Calculated properties

Zr3W2 (space group I4/mmm) by HSE06 hybrid DFT => enthalpy of formation 0.28 eV per atom
rhombohedral KLiTlAs (space group R3m) by MACE-MPA-0 (machine-learned potential) => enthalpy of formation -0.41 eV per atom
tetragonal La2Cr2CSi2 (space group I4/mmm) by r2SCAN meta-GGA => enthalpy of formation -0.39 eV per atom
rhombohedral ordered Ba0.5Sr0.5ZrO3 (space group R3m) by HSE06 hybrid DFT (remark: doubtful: it includes the strain energy of another functional's geometry) => enthalpy of formation -3.45 eV per atom
Rb2NbBr2I4 (space group I4/mmm) by HSE06 hybrid DFT (remark: doubtful: it includes the strain energy of another functional's geometry) => enthalpy of formation -1.22 eV per atom
orthorhombic Sc2IrAgAl4 (space group Amm2) by DFT (PBEsol) => enthalpy of formation -0.62 eV per atom
trigonal Co5RhPt2 (space group P3m1) by DFT (PBEsol) => enthalpy of formation 0.05 eV per atom
monoclinic Cs4PtO4 (space group C2/m) by BLYP (remark: doubtful: it includes the strain energy of another functional's geometry) => enthalpy of formation -1.26 eV per atom
La2PdCuO6 (space group R-3) by MACE-MPA-0 (machine-learned potential) => enthalpy of formation -2.15 eV per atom
triclinic ordered Mg0.75Zn0.25Sn0.5Si0.5O3 (space group P1) by SevenNet-l3i5+D3(BJ) (machine-learned potential) => enthalpy of formation -2.29 eV per atom
cubic Pb2CoSbO6 (space group Fm-3m) by rSCAN => enthalpy of formation -1.36 eV per atom
monoclinic ordered Ag4Al1.5Ga1.5 (space group Pm), Pm order with 58% unlike pairs by r²SCAN+D4+SOC (remark: doubtful: it includes the strain energy of another functional's geometry) => enthalpy of formation 0.01 eV per atom
monoclinic Rb2SnPbAsBi (space group Cm) by r2SCAN meta-GGA => enthalpy of formation -0.39 eV per atom
cubic SrMgZrVO6 (space group F-43m) by DFT (PBEsol) => enthalpy of formation -2.74 eV per atom
PtPdTe3Se (space group P3m1) by r2SCAN meta-GGA => enthalpy of formation -0.38 eV per atom
FeNb2Ga2 (space group P4/mbm) by PET-OMat-S (machine-learned potential) => enthalpy of formation -0.13 eV per atom